First-principles data

optB88-vdW run on Zr4Ni5Pt3Sn4 (P-43m) (remark: doubtful: it includes the strain energy of another functional's geometry) finished: E_f = -0.6 eV per atom
DFT-PBEsol run on Zr2IrRu3 (R-3m, No. 166), (0001) biaxial strain, ε = +0.75% (remark: doubtful: the average over energy may be far from the value at the Fermi level itself, and can even change the other way) finished: density of states N(E) averaged over approximately E_F ± 0.2 eV = 1.144 states/eV per atom